Computed values

When an ordered monolayer of the carboxylic acid C3H6O2 (R-COOH → RCOO* + ½ H2, R = ethyl) on bare Ir(111) (3.93 molecules per nm², 1 per cell) is calculated with r²SCAN+rVV10 on rev-vdW-DF2 geometries (remark: this kind of calculation missed its lab check; such changes were mostly too negative), the work function shift relative to the uncoated surface is -2.03 eV. We ran DFT-LDA on α-In2Se3-type monolayer AlInTe3 (Te-Al-Te-In-Te, bottom to top) (the polar form is the one with its fourfold metal below, in a form with the polarity reversed, on its own relaxed lattice) (remark: not checked against measurements; the gap closes away from the polar form, so it's sensitive to the k-mesh) and found that its ΔE_tot w.r.t. the polar polymorph is -80.12 meV per 5-atom cell. We ran r²SCAN molecular dynamics on a struck Hf lattice atom in hafnia (HfO2) (monoclinic baddeleyite structure, axes a < b < c, β = 99°, bonded to 7 O, 192-atom cell at 0 K, kicked about 3° off [001], 31° from pointing at a bonded neighbour, on a line that passes 1.1 Å from the O atom 1.8 Å ahead) (remark: this method missed its lab check in oxides; from the kinematics of one head-on collision with a free atom) and found that its E_min of H ions to transfer E_d (any surviving defect) is 1670 eV, its E_min of He ions to transfer E_d (any surviving defect) is 436 eV, its E_min of B ions to transfer E_d (any surviving defect) is 174 eV, its E_min of F ions to transfer E_d (any surviving defect) is 108 eV, its E_min of Ar ions to transfer E_d (any surviving defect) is 62.6 eV and its E_min of As ions to transfer E_d (any surviving defect) is 44.9 eV. We ran r²SCAN with HSE06 band edges on a La_C center in orthorhombic silicon carbodiimide nitride (Si2CN4) (No. 41) (remark: less sure for a partly filled d or f shell; an unsure finite-size correction; the host's gap may be too narrow; this method missed its lab check) and found that its (+3/+2) defect level above the top of the valence band is 1.16 eV and its (+3/+2) defect level below the bottom of the conduction band is 4.62 eV. We ran DFT (PBEsol) on the band of the skeletal bend at O bonded to C and Hf (mixed with the skeletal bend at Hf bonded to two Cl and four O; one mode per cell) at the reacting site after the step O-HfCl3* + HCOOH → O-HfCl2(O2CH)* + HCl (earlier: HfCl4 binds at O-H and loses Cl as HCl) on OH-terminated α-cristobalite SiO2(101) with 4.9 single Si-OH groups per nm² (1.6 nm² cell) (remark: not checked against measurements; another conformer than in r2SCAN+rVV10; the product may have lower forms; rough, from few k-points) and found that its integrated IR absorption intensity per cell, summed over both in-plane polarisations is 310 km/mol. When a Ge vacancy near the interface of pseudomorphic Ge on Si(001) (5.1 Å into the Ge from interface 1, at a site bonded to 4 Ge) is calculated with HSE06 hybrid DFT (remark: one site in one model; this method missed its lab check), the one third of the trace of the 73Ge hyperfine tensor A, atom with the most spin, charge state -1 is -221.0 MHz. We ran RPBE on a 4-atom In cluster on bare NiAl(110) (unreacted with the surface) (remark: the same calculation in r2SCAN+rVV10 missed its lab check) and found that its energy change on going from the flat-lying to the heaped or upright form is 0.35 eV. We ran HSE06 on r²SCAN geometries on an O atom (bonded to 2 Ga and 1 Zn; 3.22 Å from the defect) at interstitial H (charge -1; as a hydroxyl; nearest metals In at 2.6 Å, Ga at 2.6 Å, In at 2.6 Å, In at 2.6 Å and Ga at 2.9 Å) in amorphous In-Ga-Zn-O (In:Ga:Zn = 3:2:1) (remark: such values missed their lab check; a learned potential made the glass; it may ionize in a larger cell; metals trap two of the electrons, and in HSE06 such forms are almost never as stable as charge +1) and found that its NQCC C_Q for ¹⁷O is 5.92 MHz. When a C atom (in C3H9Si; bonded to 3 H and Si; one of 3 alike) of reacted SiMe3Cl (split into C3H9Si (on F) and Cl (on Al)) on AlN(0001), with three F for every four top Al atoms (coverage 1.00 per nm²) is calculated with r²SCAN on r²SCAN+rVV10 geometries (remark: the slab has an unscreened polarization field; other products may be lower), the Bader effective charge of carbon in the ground state is -0.86 e, the q_Bader(C) with the core hole (hole charge included) is -1.44 e, the number of electrons gained by the adsorbate on core-hole formation from Bader analysis, which overestimates the charge transfer is 0.08 and the spread of initial-state C 1s binding-energy shifts over like sites (maximum minus minimum) is 0.29 eV. We ran r2SCAN meta-GGA on B at a vacancy trap on the P sublattice of hexagonal molybdenum phosphide (MoP) (No. 187) (B next to 6 Mo) (remark: rough, from a coarse k-mesh) and found that its relaxation volume ΔV_rel is -6.1 Å^3. We ran HSE06 hybrid DFT on the (Cl_O + Ta_Zr) complex in m-zirconium dioxide (charge 0, spin 1, on the O site with 3 Zr at a mean 2.09 Å, about C1 symmetry, nucleus: O with 3 Zr at 2.15 to 2.21 Å and 1 Ta at 2.16 Å, 2.16 Å from the atom with the most spin) (remark: the sign means little, as η is near 1) and found that its ¹⁷O quadrupolar coupling constant C_Q is -0.73 MHz and its asymmetry parameter η is 0.98. When a Na_i center in hexagonal Ta5N6 (No. 193) is calculated with r2SCAN meta-GGA, the net Bader charge of sodium is 0.82 e, the Na magnetic moment is 0 μ_B, the relaxation volume ΔV_rel is 5.8 Å^3 and the minimum Na-N distance is 2.21 Å. When anatase TiO2 with 1 Zn for Ti and 2 Sb for Ti in 16 formula units (lowest arrangement found, stress-free, space group C2, the ideal anatase cell's axes a ≤ b, single domain at 0 K and fixed strain) is calculated with r²SCAN+rVV10 with PBEsol's Born charges and ε∞ (remark: this method missed its lab check), the effective dielectric constant along the b axis over a ±1 MV/cm field range is 44.8, the polarization change ΔP along b under a field of 1 MV/cm applied in the stiffer sense is 3.85 μC/cm², the stored energy density ∫E dP from 0 to 1 MV/cm along b, on the stiffer side of the P–E curve is 1.91 J/cm³, the ΔP_b from 0 to 1 MV/cm (E ∥ b, softer sense) is 3.90 μC/cm² and the stored energy density U under an electric field of 1 MV/cm in the more polarizable sense along b is 1.95 J/cm³. When CH3CHCH3* dissociation to CH3CHCH2* and H* on C54-phase TiSi2(131) with mixed Si/Ti termination (indexed with a < b < c) is calculated with r²SCAN+rVV10//rev-vdW-DF2 (remark: not checked against measurements), the reaction energy with each species adsorbed separately is 0.18 eV. We ran HSE06 (relaxed in HSE06) on interstitial H in amorphous Ga-Sn oxide (Ga:Sn = 1:1) (Fermi level at the conduction band minimum, against ½H2) (remark: a learned potential made the glass; not checked against measurements; some of its traps are shallow in r2SCAN, and may ionise in a larger cell) and found that its σ(E_f) over sites, q = -1 is 0.40 eV. We ran HSE06 (partly with r²SCAN force constants) + T-matrix on an In_Si center in beta-silicon nitride (charge -3, In relaxed off the site, like an interstitial beside a vacancy) (remark: not checked against measurements; the defect's scattering is probably a little low; a charged defect's resonance can depend on the cell's size; this method makes the pure crystal's conductivity far too high) and found that its lowest resonance frequency of phonon scattering from scattering phase shifts, sharp and broad resonances alike is 2.7 THz.